Calculated properties

- bare Mo(110), reaction MoOCl4 → MoOCl3* + Cl* at a full inhibitor layer of pyridine (bound by pyridine → C5H4N* + ½ H2; 4.6 per nm²), 1.54 nm² cell, gas at 10 Pa: transition-state theory on rev-vdW-DF2//r2SCAN+rVV10 (remark: not checked against measurements; a higher saddle may lie on the way; each molecule is taken to wait as the bound ion; from a constrained structure, not a true saddle; the top may be a constrained point on the way into the layer; with estimated vibrations) log10 of the reverse rate constant in s⁻¹ at 400 °C -0.6
- amorphous In-Ga-Zn-O (In:Ga:Zn = 1:1:2), O atom (bonded to 1 In, 1 Ga and 1 Zn; 3.08 Å from the defect) at interstitial H (charge +1; as a hydroxyl; nearest metals Zn at 2.3 Å, Zn at 2.5 Å, Ga at 2.5 Å, In at 2.9 Å and Ga at 3.0 Å): r2SCAN (remark: not checked against measurements; a learned potential made the glass; without the cell's charged background, about 0.2 eV higher per unit of positive charge; with the core hole its sign may differ) initial-state O 1s core-level shift (CLS) from the mean O binding energy in the defect-free film -0.21 eV, change in the atom's initial-state O 1s binding energy on introducing the defect 0.09 eV
- hydroxylated monoclinic HfO$_2$(001) surface (7.6 bridging OH/nm²), Hf atom (in C9H24HfN3; bonded to 3 N, and to 3 O of the surface) of the adsorbed product of the step O-H* + Hf(NEtMe)4 → O-Hf(NEtMe)3* + HNEtMe, adsorption density 0.95 nm⁻²: PBEsol ΔSCF on r2SCAN+rVV10 geometries (remark: its lab check passed, but had no case like this; the product may have lower forms; less sure for a transition metal in a compound) Hf 4f7/2 relative binding energy (substrate line set to zero) -0.72 eV
- LuIr$_3$B$_2$ in P6/mmm, (10$\bar{1}$1)-oriented single crystal, current in the (10$\bar{1}$1) plane at 90° to [$\bar{1}$2$\bar{1}$0], completely diffuse boundary scattering at the surfaces: RPBE + a Boltzmann size-effect model (remark: not checked against measurements; its bulk resistivity comes from a calculation that missed its lab check; the phonons aren't converged; the lattice has imaginary phonons at 295 K in one or more functionals) electrical resistivity as a 5 nm thin film at 295 K 126 micro-ohm cm, electrical resistivity as a 10 nm thin film at 295 K 106 micro-ohm cm, electrical resistivity as a 20 nm thin film at 295 K 96.9 micro-ohm cm
- gas-phase ion-pair dissociation e⁻ + GeH$_2$(SiH$_3$) → GeH(SiH$_3$)⁺ (rearranged) + H⁻ + e⁻: PBE0-D3(BJ)//ωB97X-D3(BJ) (remark: not checked against measurements) thermodynamic threshold (T = 0 K) 9.92 eV
- Hf$_2$Si$_2$O$_5$N$_2$ glass, reaction Si-O + HF → Si-F + H-O of one molecule with one Si-O bond, minimum encountered when sampling such bonds: r2SCAN+rVV10 (remark: this method missed its lab check on reaction energies; a learned potential made the glass; the search is unsure in glasses with a metal; the attacked bond doesn't fully break) energy of reaction from the separated gas molecule and glass, negative when energetically favored -1.03 eV
- 4H-SiC in P63mc, Ti on Si's site next to a vacancy of C, 4H polytype, charge +1, spin 1/2, on the hexagonal site of C and the quasi-cubic site of Si, about Cs symmetry, nucleus: C with 4 Si at 1.87 to 1.93 Å, 2.87 Å from the atom with the most spin: r2SCAN on HSE06 geometries (remark: in a test radical the isotropic part was over 25% off the all-electron value) ¹³C isotropic hyperfine parameter a$_{iso}$ 42.9 MHz, anisotropic ¹³C HFC A$_{aniso}$ (A∥ = A$_{iso}$ + 2A_aniso) 6.51 MHz
- OH⁻ + SO(OH) fragmentation channel in DEA to gaseous SO(OH)$_2$, parent molecule: sulfurous acid: PBE0-D3(BJ)//ωB97X-D3(BJ) (remark: not checked against measurements) thermodynamic threshold (T = 0 K) 1.45 eV
- amorphous SiO$_2$ (low density), one CH4 molecule, energetically preferred site in one glass model, centered 3.45 Å from the nearest atom of the unperturbed network, closest approach H–O at 2.93 Å, guest at rest: r2SCAN+rVV10 (remark: the glass is a bond-switching model) QTAIM charge of the molecule 0.00 e, maximum intramolecular bond length d$_{max}$ 1.093 Å, Δr$_{max}$ of the host atoms 0.02 Å, E$_{strain}$ (glass) 0.00 eV
- a-Ga-Zn-O (cation ratio Ga:Zn = 5:1), Ga atom (neighbours O at 1.81, 1.84 and 1.86 Å; nearest metal Ga at 2.73 Å; 1.86 Å from the defect) with the most spin in its sphere at an O vacancy holding one H (charge 0; as H on metal; the missing O was bonded to 2 Ga and 1 Zn; nearest metals Ga at 1.8 Å, Ga at 2.0 Å, Zn at 2.4 Å, Ga at 3.1 Å and Ga at 3.1 Å): r2SCAN (remark: a learned potential made the glass; this form is never the stable one in HSE06) s-projected atomic spin population (PAW sphere) 0.051 electrons, p-orbital spin population in the atom's PAW sphere 0.090 electrons, spin-up minus spin-down d occupation in the atom's PAW sphere 0.017 electrons
- *SiHCl$_3$ → *SiHCl$_2$ + *Cl on NbSi$_2$(10$\bar{1}$2) (Si-terminated): r2SCAN+rVV10//rev-vdW-DF2 (remark: not checked against measurements) ΔE of reaction with adsorbates at infinite separation -1.18 eV
- Ru(10$\bar{1}$1): C$_2$H$_4$* → 2 CH$_2$*: optB88-vdW//rev-vdW-DF2 (remark: not checked against measurements) ΔE of reaction with adsorbates at infinite separation -0.19 eV
- GaFI + F⁻ channel of DEA to gaseous GaF$_2$I: B2GP-PLYP-D3(BJ)//ωB97X-D3(BJ) (remark: not checked against measurements) thermodynamic threshold (T = 0 K) 1.73 eV
- charge-compensated Mg-doped tetragonal ZrO$_2$ (P42/nmc) with Mg on 3.12% of cation sites and vacancies on 1.56% of O sites, ε$_{xx}$ = ε$_{yy}$ = -1% referred to the polar phase's (111) plane, this phase's own lowest-energy orientation, one SQS realization, Zr$_{31}$MgO$_{63}$: r2SCAN (remark: the same calculation in r2SCAN+rVV10 missed its lab check) average low-frequency dielectric constant at constant strain 59.5, zero-frequency out-of-plane permittivity, strain-clamped, with the fourfold axis roughly 55° from the film normal 79.3, lowest eigenvalue of the clamped static dielectric tensor 18.9, ε$_2$^S (static, ε$_1$^S ≤ ε$_2$^S ≤ ε$_3$^S, principal values) 53.0, maximum principal value of the clamped static dielectric tensor (constant strain) 106.7
- clean C54-TiSi$_2$(001) surface, reaction SiMe3(NMe2) → C5H14NSi* + H* (by C-H scission; SiMe3(NMe2) = (dimethylamino)trimethylsilane), 1.57 nm² slab cell, gas phase at 10 Pa: transition-state theory on rev-vdW-DF2//r2SCAN+rVV10 (remark: this method missed its lab check on sticking probabilities; assumes that the H is carried off; includes a rearrangement of the surface; other bonds change too; the slab has a lower form) log10(net TOF / s⁻¹) at 150 °C, without competing reactions 1.1, log10(net TOF / s⁻¹) at 250 °C, without competing reactions 0.4, log10(net TOF / s⁻¹) at 350 °C, without competing reactions -0.1, log10(net TOF / s⁻¹) at 450 °C, without competing reactions -0.4
- acid hydrolysis of the In–As bond in the InAs cluster model InCl$_2$(H$_2$O)-AsH$_2$ by aqueous H$_3$O⁺, hydrolytic pathway, 1 M etchant, 3 added explicit waters: ωB97M-V/SMD//B3LYP-D4 (remark: this method missed its lab check; includes the metal's uptake of water; the metal may hold too few waters) electronic complexation energy (reactant complex minus separated reactants) -46.8 kJ/mol, electronic energy of the first transition state relative to the separated reactants (H transfer) 17.8 kJ/mol, electronic energy of the intermediate relative to the separated reactants (with the bond whole and no new group other than water on the metal) -54.7 kJ/mol, electronic energy of the post-reaction complex with respect to the separated reactants -43.3 kJ/mol
- addition of neutral C$_2$H$_2$O$_4$ to [Si(OH)$_4$] yielding [Si(C$_2$HO$_4$)(OH)$_3$(H$_2$O)] in aqueous medium, ligand, in any protonation state: oxalate: PBE0-D3(BJ)/SMD//B3LYP-D4 with 12 explicit outer waters (remark: not checked against measurements, and ωB97M-V/SMD's mean absolute error on binding constants is 1.8 log units) logarithmic equilibrium constant log K at 25 °C -8.1
- amorphous In-Ga-Zn oxide (In:Ga:Zn = 1:2:1), O atom (neighbours Ga at 1.84 Å (which has 4 O), Ga at 1.92 Å (4 O), Zn at 2.03 Å (4 O); 2.14 Å from the defect) at an O vacancy (charge 0; the missing O was bonded to 1 In, 2 Ga and 1 Zn; nearest metals Ga at 1.6 Å, In at 1.7 Å, Ga at 2.1 Å, Zn at 2.5 Å and Zn at 3.6 Å), 1 eV broadening, energy scale calibrated to ZnO's measured peak: r2SCAN with a full core hole (remark: not checked against measurements; a learned potential made the glass) O K-edge XAS peak cross-section (1st of 3 peaks) 0.84 Mb, O K-edge XAS intensity at the top of peak 2 of 3 (as a cross section) 0.84 Mb, maximum cross-section of the 3rd of 3 peaks in the O K-edge absorption spectrum 0.55 Mb
- NH$_3$ adlayer on the Sc/Si-terminated ScSi(010) surface (c < a < b), in-plane cell area 1.16 nm²: rev-vdW-DF2 (remark: the program warned about an electronic state) work function for an areal density of 5.2 adsorbates per nm² 2.45 eV, mean net charge per adsorbate from Bader analysis, coverage 5.2 per nm² -0.16 e, work function for an areal density of 6.9 adsorbates per nm² 2.54 eV, mean net charge per adsorbate from Bader analysis, coverage 6.9 per nm² -0.18 e, work function for an areal density of 7.7 adsorbates per nm² 2.52 eV, mean net charge per adsorbate from Bader analysis, coverage 7.7 per nm² -0.18 e
- PdCd in P4/mmm, (101) top surface, current in that plane and perpendicular to [010], single crystal with fully diffuse surfaces: r2SCAN + a Boltzmann size-effect model (remark: not checked against measurements; its bulk resistivity comes from a calculation that missed its lab check) square-wire resistivity at 295 K and 5 nm linewidth 26.7 micro-ohm cm, square-wire resistivity at 295 K and 10 nm linewidth 14.8 micro-ohm cm, square-wire resistivity at 295 K and 20 nm linewidth 8.73 micro-ohm cm
- rutile TiO$_2$/HfO$_2$ (100) superlattice, layers 1 and 3 cation planes thick, unstressed P2 cell, in the ideal rutile frame: PBEsol (remark: the same calculation in r2SCAN+rVV10 missed its lab check; undoped rutile TiO2 comes out much too soft) a-axis soft-mode frequency 191 1/cm, frequency of the soft mode polarized along b 191 1/cm, wavenumber of the soft transverse optical phonon polarised along c 152 1/cm, relative weight of the soft mode in the phonon part of the permittivity (E ∥ a) 0.25, soft-mode dielectric strength normalised to the sum over all polar phonons (E ∥ b) 0.34, relative contribution of the soft mode to the lattice dielectric constant along c 0.10
- PH$_2$ adsorbed on the (100) facet of RuAl with Al as the terminating layer: rev-vdW-DF2 q$_{ads}$ (Bader) -0.87 e, work function change upon adsorption at one adsorbate per 1.07 nm² 0.17 eV, largest harmonic frequency of the adsorbed species 2270 1/cm
- aqueous half-reaction [Cr(OH)3(H2O)3] + H⁺ + e⁻ ⇌ [Cr(OH)2(H2O)3] + H2O: r2SCAN-D4/SMD//B3LYP-D4 with no outer waters (remark: the same calculation in ωB97M-V/SMD missed its lab check; the method's mean absolute error on like measurements is 0.26 V) standard-state reduction potential referenced to SHE -0.86 V
- the gas-phase dissociative ionization e⁻ + B(OH)2 → B(OH) + OH⁺ + 2 e⁻: CCSD(T)//ωB97X-D3(BJ) (remark: not checked against measurements) thermodynamic threshold (T = 0 K) 17.02 eV
- dissociation of surface-bound cyclo[CH(SiCl$_3$)CHCHCHCH] into cyclo[CH(SiCl$_2$)CHCHCHCH]* and Cl* on NiSi$_2$(111) terminated by Si: rev-vdW-DF2 (remark: not checked against measurements) ΔE of reaction with adsorbates at infinite separation -0.70 eV
- adsorbed SiH$_4$ on clean GaN(10$\bar{1}$0), coverage 1.01 × 10¹⁴ cm⁻², molecular state: ωB97M-V//r2SCAN+rVV10 (remark: not checked against measurements; at best metastable, as a reacted form is lower in r2SCAN+rVV10) binding energy to the surface (negative if bound) -0.49 eV
- Cl_O in amorphous In-Ga-Zn-O (In:Ga:Zn = 2:1:2), host O site with Ga/Zn/Zn/In neighbours originally at 1.94/1.98/1.99/2.22 Å, E$_F$ at CB minimum, w.r.t. ½Cl$_2$ and ½O$_2$: HSE06 (relaxed in HSE06) (remark: a learned potential made the glass; not checked against measurements; one site in one model) defect formation energy, q = +1 2.09 eV
- proton-transfer transition state of the gas-phase ligand exchange RhCl(CO)₂ + (CH₃)₂NNH₂ → Rh(CH₃N(CH₃)NH)(CO)₂ + HCl, on the S = 0 spin surface: ωB97X-D3(BJ) abs(ν$_{imag}$) 43 1/cm, sum of Hirshfeld atomic charges Σq over the fragment from reactant 1 -0.35 e
- H$_2$O adsorbate on the clean (110) surface of niobium, coverage 0.81 × 10¹⁴ cm⁻², molecular state: r2SCAN+rVV10 (remark: this method missed its lab check; at best metastable, as a reacted form is lower in r2SCAN+rVV10) binding energy to the surface (negative if bound) -0.85 eV
- wurtzite ZnO alloyed with Li and In at 16.7% and 16.7% of the cation sites, respectively, stress-free, Zn$_{32}$Li$_8$In$_8$O$_{48}$ SQS supercell, one configuration, monodomain: PBEsol (remark: not checked against measurements; the gap is narrow, which makes responses unsure) C$_{11}$ 157 GPa, C$_{12}$ 93 GPa, C$_{13}$ 84 GPa, C$_{33}$ 126 GPa, C$_{44}$ 33 GPa
- TiI* → Ti* + I* on Al-terminated Al$_3$Ti(110): harmonic transition-state theory on rev-vdW-DF2 (remark: this method missed its lab check on barriers) decadic logarithm of the forward rate coefficient in s⁻¹ at 200 °C 3.4, decadic logarithm of the forward rate coefficient in s⁻¹ at 300 °C 4.9, decadic logarithm of the forward rate coefficient in s⁻¹ at 400 °C 6.0, log10 k$_b$ (s⁻¹ per site, unit coverages) at 300 °C 11.4
- gas-phase dissociation Hf(NH2)2(NMe2)2⁺ → Hf(NH2)(NMe2)2⁺ + NH2: ωB97M-V//ωB97X-D3(BJ) (remark: not checked against measurements) reaction energy for dissociation at 0 K 2.97 eV